Simulation summary

## aqueous [Zr(C2H5NO2)(OH)2(H2O)4]²⁺, dodecahedral, singlet, ligand bound by 2 carboxyl O, protonated at amine N; ligand, in any protonation state: glycinate
B3LYP-D4/C-PCM with 12 explicit outer waters results
⟨r(Zr–O_carboxyl)⟩: 2.386 Å
average Zr–O(hydroxide) bond length: 2.021 Å
average Zr–O$_{w}$ bond distance: 2.314 Å
no. of H-bonds donated to outer H₂O: 12
number of hydrogen bonds donated to the solute by outer-shell water molecules: 4

## Al$_{3}$Ni (Pnma), nickel self-interstitial (Ni$_{i}$)
RPBE + dilute-defect thermodynamics results
remark: not checked against measurements
E$_{f}$,eff (low T, stoichiometric composition): 1.11 eV

## a-InGaZnO$_{4}$ (low density, 5.24 g/cc), 10 O atoms (those within 4 Å of the defect) at an O vacancy holding one H (charge +1; as H on metal; the missing O was bonded to 1 In, 1 Ga and 1 Zn; nearest metals Ga at 1.6 Å, Zn at 2.1 Å, In at 2.5 Å, Zn at 3.0 Å and In at 3.6 Å)
DFT-r2SCAN results
remark: not checked against measurements; a learned potential made the glass; without the cell's charged background, about 0.2 eV higher per unit of positive charge
average initial-state O 1s core-level binding energy shift relative to the same atoms in the defect-free structure: 0.16 eV

## interstitial O$_{2}$ molecule in 2:1:1 amorphous In-Ga-Zn oxide (ratio In:Ga:Zn), averaged over sites bordering voids
DFT-HSE06 results
remark: a learned potential made the glass; not checked against measurements, and a related check on crystals missed
effective correlation energy U: 0.13 eV

## cyclo[CH(SiCl3)CHCHCHCH] adsorbed on Si-terminated tetragonal MoSi2(112)
detailed balance with unit sticking on optB88-vdW//rev-vdW-DF2 results
remark: the same calculation in rev-vdW-DF2 missed its lab check on binding energies
log10 k$_{des}$ (s⁻¹) at 200 °C: -1.2
log10 k$_{des}$ (s⁻¹) at 300 °C: 2.3
log10 k$_{des}$ (s⁻¹) at 400 °C: 4.8

## the reaction SiBr2I* → SiBr2* + I* on Si-terminated C49-TiSi2(021) (axes a < c < b)
harmonic transition-state theory on r2SCAN+rVV10//rev-vdW-DF2 results
remark: the same calculation in rev-vdW-DF2 missed its lab check on barriers; the surface itself rearranges; a bond is so stretched that an adsorbate may be little more than its pieces; a lower path, on which other bonds change too, may exist; the barrier may be far too high, as the path may not begin at the reactant's lowest pose
log₁₀ of the forward rate constant k$_{f}$ (s⁻¹) at 200 °C: 9.4
log₁₀ of the forward rate constant k$_{f}$ (s⁻¹) at 300 °C: 10.0
log₁₀ of the forward rate constant k$_{f}$ (s⁻¹) at 400 °C: 10.5

## amorphous Si$_{3}$N$_{4}$ surface with 4.3 NH$_{2}$ nm⁻² and 4.3 NH nm⁻², MoCl5 adsorbed on a full inhibitor layer of octylphosphonic acid (bound by OctPO3H2 + NH2* → PC8H18O3* + NH3; 4.3 per nm²), less one molecule per cell,, A = 1.16 nm² per cell
rev-vdW-DF2//r2SCAN+rVV10 results
remark: not checked against measurements; one patch of a glass that a learned potential made; the reference layer relaxed to a lower form; the slab has a lower form
energy of molecular adsorption, with negative values meaning bound: -0.46 eV

## acetylacetone (enol) adsorbed on hydroxylated wurtzite ZnO(0001), with 5.6 bridging OH per nm², coverage 0.92 per nm², reacted: split into C5H7O2 (on Zn) and H (on O), 1 O-H bond opened
rev-vdW-DF2//r2SCAN+rVV10 results
remark: not checked against measurements; the slab has an unscreened polarization field; other products may be lower
energy change on reactive adsorption of the gas-phase molecule (negative if exothermic): -1.78 eV

## the gas-phase dissociative electron attachment e⁻ + iPr-amd → (CH3)2CHNC(CH3)NC(CH3)2⁻ + H, parent molecule: the neutral radical of the N,N'-diisopropylacetamidinato ligand
PBE0-D3(BJ)//ωB97X-D3(BJ) results
remark: not checked against measurements
reaction threshold energy from thermochemistry at 0 K: 1.56 eV

## P21/c monoclinic phase of Hf$_{0.75}$Zr$_{0.25}$O$_{2}$ with Sr dopants at 6.25% of cation sites and charge-neutralizing O vacancies at 3.12% of sites, 0 GPa, Hf$_{23}$Zr$_{7}$Sr$_{2}$O$_{62}$ quasirandom supercell, single configuration
r2SCAN+rVV10 results
average Bader charge of Sr: 1.60 e
average Bader charge of Hf: 2.72 e
average Bader charge of Zr: 2.67 e
average Bader charge of O: -1.36 e

## gaseous C7F8, name: octafluorotoluene
ωB97X-D3(BJ) results
lowest Hirshfeld partial charge on any F atom: -0.09 e
most positive Hirshfeld charge on a single F atom: -0.05 e
lowest Hirshfeld partial charge on any C atom: -0.07 e
most positive Hirshfeld charge on a single C atom: 0.24 e

## the gas-phase reaction SiHMe3 → SiMe2 + CH4
CCSD(T)//PBE0-D3(BJ) results
remark: the same calculation in ωB97M-V missed its lab check
single-step enthalpy barrier at 298 K: 314.9 kJ/mol

## aqueous species La(HO$_{2}$)(OH)(H$_{2}$O)$_{6}$⁺, capped square antiprismatic, singlet, ligand bound by 1 O and 1 OH, protonated at coordinated O; ligand, in any protonation state: peroxide
B3LYP-D4/C-PCM with 12 explicit outer waters results
d$_{av}$(La–O_ligand): 2.467 Å
mean bond length from La to the ligand's OH: 2.691 Å
average La–O(hydroxide) bond length: 2.487 Å
average La–O$_{w}$ bond distance: 2.722 Å
no. of H-bonds donated to outer H₂O: 12
number of hydrogen bonds donated to the solute by outer-shell water molecules: 8

## Li$_{4}$RhH$_{4}$ (I4/m), geometry optimized at the r²SCAN level
DFT-PBEsol results
average Fermi velocity: 6.39 ×10⁵ m/s

## a-Si$_{2}$N$_{2}$O surface with 1.7 NH$_{2}$ nm⁻², 3.4 OH nm⁻² and 3.4 NH nm⁻², bis(ethylcyclopentadienyl)ruthenium adsorbed, A = 1.18 nm² per cell
transition-state theory on HSE06-D3(BJ)//r2SCAN+rVV10 results
remark: not checked against measurements; one patch of a glass that a learned potential made; the slab has a lower form
Arrhenius E$_{des}$ for intact molecular desorption at 250 °C: 0.93 eV
log10 k$_{des}$ (k$_{des}$ in s⁻¹) for desorption of the intact molecule at 150 °C: 6.3
log10 k$_{des}$ (k$_{des}$ in s⁻¹) for desorption of the intact molecule at 250 °C: 8.5
log10 k$_{des}$ (k$_{des}$ in s⁻¹) for desorption of the intact molecule at 350 °C: 9.9
log10 k$_{des}$ (k$_{des}$ in s⁻¹) for desorption of the intact molecule at 450 °C: 10.9

## O vacancy with Mg in place of Hf beside it near the interface of amorphous HfO2 on amorphous In2O3, d$_{int}$ = 0.0 Å (in a-HfO$_{2}$, from interface #1)
TASK results
remark: one site in one model; the same calculation in HSE06 missed its lab check
trap energy E$_{T}$ − E$_{V}$ for the +2/0 transition, with respect to the a-In$_{2}$O$_{3}$ valence band: 0.34 eV

## β-Ga$_{2}$O$_{3}$(010) slab with a fluorinated surface holding 11.6 F per nm², ligand transfer F* + HI → I* + HF, which hands I to a top Ga atom (originally bonded to 3 F and 2 O), surface area of 1.37 nm² per cell
rev-vdW-DF2//r2SCAN+rVV10 results
remark: r2SCAN+rVV10 missed its lab check on barriers; a higher saddle may lie on the way; the saddle covers only a later part of the step; the saddle may be that of another motion; the surface is metastable, as it has a lower form
ΔE‡ relative to the initial state: 0.11 eV
transition-state energy relative to the separated reactants: -0.70 eV

## otherwise H-covered 4H-SiC(0001), reaction SiH3* → SiH2* + H* (decomposition of an adsorbed fragment; the group's H moves to a surface Si atom that is two bonds from its site) at two neighbouring top atoms (Si-SiH3 and bare Si), 0.98 nm² cell
r2SCAN+rVV10 results
E$_{ZPE}$(TS) − E$_{ZPE}$(initial state): -0.10 eV
change in the calculated reaction energy on including ZPE: -0.02 eV

## α-cristobalite SiO$_{2}$(101) with 4.9 Q³ silanols/nm², surface O atom (bonded to H and Si, and to Zr of the adsorbate; level with the adsorbate-free surface's top heavy atom) beside the adsorbed product of the step Zr-O-H* + Hf(NMe2)4 → Zr-O-Hf(NMe2)3* + HNMe2 (earlier: ZrCl4 binds at O-H and loses Cl as HCl, then H2O replaces the grafted group's Cl with OH, releasing HCl (three times)), θ = 0.61 nm⁻²
PBEsol ΔSCF on r2SCAN+rVV10 geometries results
remark: its lab check passed, but had no case like this; the product may have lower forms
O 1s binding energy (referenced to the vacuum level of the adsorbate-free surface, calibrated to one measured line): 539.28 eV
O 1s CLS relative to the substrate component: 1.34 eV

## RuAl (Pm-3m), (401) surface, unreconstructed, vicinal to Al-ended (100), lowest-energy edge termination in PBEsol at midway chemical potentials, whose least coordinated atom is Al with 6 neighbours, with 0.5 more Al atoms per period than the crystal and its terraces would have
RPBE on rescaled PBEsol geometries results
remark: not checked against measurements
surface energy σ (chemical potentials midway between the pure elements' limits): 1.49 J/m²

## CHCN/Mo(110) adsorption system
rev-vdW-DF2 results
remark: this method missed its lab check
ΔE$_{f}$ (vs. CH$_{4}$(g), NH$_{3}$(g), H$_{2}$(g)): 1.55 eV

## pseudomorphic Au/Ir(110), 2 ML film
r2SCAN+rVV10 results
work function: 5.01 eV
shortest distance between the first layer and substrate Ir atoms: 2.85 Å
first-layer Bader charge per atom: -0.04 e
abs(μ$_{spin}$) per atom (Hirshfeld, top layer): 0.00 μ_B
d-band center (ε$_{d}$) of the topmost layer relative to E$_{F}$: -3.56 eV

## the reaction cyclo[CH(SiI3)CHCHCHCH]* → (Cp)* + SiI3* on Si-terminated TaSi2(10-12)
harmonic transition-state theory on RPBE//rev-vdW-DF2 results
remark: the reactant is unbound in this method, so this means little
log₁₀ of the forward rate constant k$_{f}$ (s⁻¹) at 200 °C: 3.6
log₁₀ of the forward rate constant k$_{f}$ (s⁻¹) at 300 °C: 5.5
log₁₀ of the forward rate constant k$_{f}$ (s⁻¹) at 400 °C: 6.8

## amorphous Al2O3 with 7.2 F per nm², N atom (bonded to N and O) of intact adsorbed N2O, coverage 0.90 per nm²
PBEsol ΔSCF on r2SCAN+rVV10 geometries results
remark: its lab check passed, but had no case like this; one small patch, and a learned potential made the glass; the surface is metastable, as it has a lower form; less sure, as electrons probably drifted into a level that the hole pulls down
N 1s binding energy (referenced to the vacuum level of the adsorbate-free surface, calibrated to one measured line): 412.56 eV

## InCl$_{3}$(NH$_{3}$)⁺ → InCl$_{2}$(NH$_{3}$)⁺ + Cl (gas phase)
ωB97M-V//ωB97X-D3(BJ) results
remark: not checked against measurements
energy of dissociation at 0 K: 0.83 eV

## a shorted capacitor of polar (Pca21) Hf0.5Zr0.5O2 (001) between Ta-ended TaN(111) electrodes, 8 cation planes thick, ordered alloy, rock-salt TaN strained to fit the film, abrupt single-domain model, polarization counted from cubic fluorite, polarized from bottom to top, with one O moved from the film's outermost layer into the electrode at the top interface, one per 79 Å², neutral cell, planes counted from the interface that the polarization points away from
r2SCAN+rVV10 results
remark: not checked against measurements; an electrode reconstructed; the vacancy moved or changed its form; the defect is spread over several sites
local density of states at the Fermi energy in cation plane 7: 0.0063 per eV per cation
local density of states at the Fermi energy in cation plane 8: 0.12 per eV per cation

## gaseous TiCp2Cl⁻, triplet, anion of: chlorobis(cyclopentadienyl)titanium
ωB97M-V//ωB97X-D3(BJ) results
remark: the singlet is spin-contaminated, so the true gap may differ much
singlet–triplet electronic energy gap (E$_{S}$ − E$_{T}$): 0.23 eV

## a-HfO$_{2}$ (6.7 OH/nm²), reaction Hf(NEtMe)4 → HfC12H32N4(H)* (in which the surface's O-H bond parts, with what it took from the surface in brackets; Hf(NEtMe)4 = tetrakis(ethylmethylamido)hafnium) at a full inhibitor layer of trimethoxy(propyl)silane (bound by Si(nPr)(OMe)3 + H* → SiC5H13O2* + CH4O; 2.5 per nm²), less one molecule per cell,, lateral cell area 1.19 nm², under 10 Pa of gas
transition-state theory on optB88-vdW//r2SCAN+rVV10 results
remark: not checked against measurements; crowded by its periodic images; one patch of a glass that a learned potential made; with estimated vibrations
log10 of the rate constant from the adsorbed state in s⁻¹ at 250 °C: 7.1

## gas-phase reaction e + FeH$_{2}$(CO)$_{2}$ → FeH(CO)$_{2}$ + H⁺ + 2e
B2GP-PLYP-D3(BJ)//ωB97X-D3(BJ) results
remark: not checked against measurements; a ground state's spin is unsure; spin-contaminated
reaction threshold energy from thermochemistry at 0 K: 16.30 eV

## Hf substituting for Zr at the 180° domain wall on (100) in ferroelectric orthorhombic (Pca2_1) ZrO$_{2}$, defect at (0, 0, 0) of the nonpolar prototype cell, charge state 0, one per 51 Å² of a wall that preserves the tetragonal pattern and polar-layer registry and moves with each O staying in its cation tetrahedron
PBEsol on r2SCAN+rVV10 geometries results
remark: not checked against measurements; depends on the cell's width
pristine-wall migration barrier for the same area of wall: 0.198 eV

## wurtzite-type AlN with lanthanum substituted on 8.33% of the cation sites, (0001) epitaxial film, biaxial strain of -2%, alloy modelled by one Al$_{44}$La$_{4}$N$_{48}$ SQS, spatially uniform P reversal passing through hexagonal BN-like layers
r2SCAN+rVV10 results
remark: not checked against measurements
ΔE$_{sw}$ (switching barrier): 549.4 meV per formula unit
energy of the switched state referenced to the as-built state, dopants staying on the same sites: 0.6 meV per formula unit
half of the polarisation reversal 2P_s along the c-axis: 136.9 μC/cm²

## V_O filled by one H in amorphous In-Zn-O, In:Zn = 1:3, q = +1, μ₃-H with r(Zn–H) = 1.88, 1.90, 1.97 Å and shortest r(O···H) = 2.92 Å
DFT-r2SCAN results
remark: a learned potential made the glass; this method's wavenumbers just missed their lab check
highest hydrogen mode frequency, harmonic: 891 1/cm
H Bader charge: -0.47 e